Computed values

r²SCAN run on orthorhombic In₂IrCa (Pnma) finished: surface energy γ of the lowest-energy face in its most stable termination = 0.85 J/m², Ir fraction of the lowest-energy surface in top view = 16 %
r²SCAN run on tetragonal Sc₂Y₂SrSi₂S (P4/mmm) finished: surface energy γ of the lowest-energy face in its most stable termination = 0.44 J/m², electron work function for the energetically most favorable surface orientation and termination = 1.80 eV
r2SCAN+rVV10 run on rhombohedral Y₈C₃N (R3̄m) finished: surface energy γ of the lowest-energy face in its most stable termination = 0.96 J/m², electron work function for the energetically most favorable surface orientation and termination = 3.82 eV
r2SCAN+rVV10 run on hexagonal La₃BaSbTe₃ (P6₃mc) finished: surface energy γ of the lowest-energy face in its most stable termination = 0.77 J/m²
r²SCAN run on tetragonal AlFe₁₀ (I4/mmm), element: Al finished: surface energy γ of the lowest-energy face in its most stable termination = 1.70 J/m², electron work function for the energetically most favorable surface orientation and termination = 3.80 eV, Al fraction of the lowest-energy surface in top view = 44 %
r²SCAN run on rhombohedral Hf₃LiN₄ (R3̄m) finished: surface energy γ of the lowest-energy face in its most stable termination = 0.79 J/m², electron work function for the energetically most favorable surface orientation and termination = 2.82 eV
r2SCAN+rVV10 run on tetragonal YCaO₂ (P4/mmm) finished: surface energy γ of the lowest-energy face in its most stable termination = 0.67 J/m², electron work function for the energetically most favorable surface orientation and termination = 3.23 eV
r²SCAN run on monoclinic Sc₄CO₃ (C2/m) finished: surface energy γ of the lowest-energy face in its most stable termination = 1.30 J/m², electron work function for the energetically most favorable surface orientation and termination = 2.27 eV
optB86b-vdW run on tetragonal Zn₂Pd₄Rh₄CsAs₄ (P4/mmm) finished: surface energy γ of the lowest-energy face in its most stable termination = 0.45 J/m², electron work function for the energetically most favorable surface orientation and termination = 1.27 eV
r²SCAN run on cubic GaRhMo₆ (Pm3̄), element: Rh finished: surface energy γ of the lowest-energy face in its most stable termination = 2.16 J/m², electron work function for the energetically most favorable surface orientation and termination = 4.69 eV
r²SCAN run on tetragonal Al₃Y₅C₄ (P4/mbm) finished: surface energy γ of the lowest-energy face in its most stable termination = 1.13 J/m², electron work function for the energetically most favorable surface orientation and termination = 3.07 eV
r²SCAN run on Ba2ZnHfGeO3 (P4/nmm) finished: surface energy γ of the lowest-energy face in its most stable termination = 0.45 J/m²
r2SCAN+rVV10 run on KLa3PdPtTe3 (P-3m1) finished: surface energy γ of the lowest-energy face in its most stable termination = 0.53 J/m², electron work function for the energetically most favorable surface orientation and termination = 0.97 eV
r2SCAN+rVV10 run on hexagonal Hf₃KN₄ (P6₃/mmc) finished: surface energy γ of the lowest-energy face in its most stable termination = 1.10 J/m², electron work function for the energetically most favorable surface orientation and termination = 3.54 eV
r²SCAN run on rhombohedral Co₂Zr₆NaCsP₄S₄ (R3̄m) finished: surface energy γ of the lowest-energy face in its most stable termination = 0.36 J/m², electron work function for the energetically most favorable surface orientation and termination = 1.85 eV
r²SCAN run on trigonal Y₃O₂ (P3̄m1) finished: surface energy γ of the lowest-energy face in its most stable termination = 0.77 J/m², electron work function for the energetically most favorable surface orientation and termination = 2.51 eV
r2SCAN+rVV10 run on trigonal Sc₉K₂Te₁₂ (P3̄1m) finished: surface energy γ of the lowest-energy face in its most stable termination = 0.34 J/m²
r²SCAN run on Zn3GaO4 (I-42m) finished: surface energy γ of the lowest-energy face in its most stable termination = 0.57 J/m², electron work function for the energetically most favorable surface orientation and termination = 3.42 eV
r²SCAN run on orthorhombic Sc₈Bi₃Ba₂₀O₂₈ (Pmmm) finished: surface energy γ of the lowest-energy face in its most stable termination = 0.49 J/m²
r²SCAN run on tetragonal Cu₂MgY₂ (P4/mbm) finished: surface energy γ of the lowest-energy face in its most stable termination = 0.91 J/m², electron work function for the energetically most favorable surface orientation and termination = 3.06 eV
r²SCAN run on CsZr18Se20 (Pmm2) finished: surface energy γ of the lowest-energy face in its most stable termination = 0.24 J/m², electron work function for the energetically most favorable surface orientation and termination = 0.86 eV
r²SCAN run on tetragonal Nb₄Sr₂O₇ (I4/mmm) finished: surface energy γ of the lowest-energy face in its most stable termination = 0.94 J/m²
r²SCAN run on LaAc2V2N6 (C2/m) finished: surface energy γ of the lowest-energy face in its most stable termination = 0.63 J/m², electron work function for the energetically most favorable surface orientation and termination = 1.22 eV
r²SCAN run on BaGaThTaN3 (Cmcm) finished: surface energy γ of the lowest-energy face in its most stable termination = 0.47 J/m²
r²SCAN run on monoclinic ThY₄N₅ (C2/m) finished: surface energy γ of the lowest-energy face in its most stable termination = 1.11 J/m², electron work function for the energetically most favorable surface orientation and termination = 1.60 eV
r2SCAN+rVV10 run on tetragonal NiCaBN (P4/nmm) finished: surface energy γ of the lowest-energy face in its most stable termination = 0.96 J/m², electron work function for the energetically most favorable surface orientation and termination = 1.83 eV
r²SCAN run on Fe26Pt3 (R-3m) finished: surface energy γ of the lowest-energy face in its most stable termination = 2.27 J/m², electron work function for the energetically most favorable surface orientation and termination = 4.05 eV, Pt fraction of the lowest-energy surface in top view = 30 %
r²SCAN run on monoclinic InPt₂Ca₄Ba (C2/m) finished: surface energy γ of the lowest-energy face in its most stable termination = 0.41 J/m²
r²SCAN run on Ba3La2Sc5O13 (P4/mmm) finished: surface energy γ of the lowest-energy face in its most stable termination = 0.40 J/m², electron work function for the energetically most favorable surface orientation and termination = 2.76 eV
r²SCAN run on Sc3Cu11 (Immm) finished: surface energy γ of the lowest-energy face in its most stable termination = 1.33 J/m², electron work function for the energetically most favorable surface orientation and termination = 3.83 eV
r²SCAN run on Cs2Zr3Nb6Sn4C6 (R-3) finished: surface energy γ of the lowest-energy face in its most stable termination = 0.07 J/m², electron work function for the energetically most favorable surface orientation and termination = 1.14 eV
r²SCAN run on rhombohedral Ni₉Sr₂B₆ (R3̄c) finished: surface energy γ of the lowest-energy face in its most stable termination = 1.02 J/m²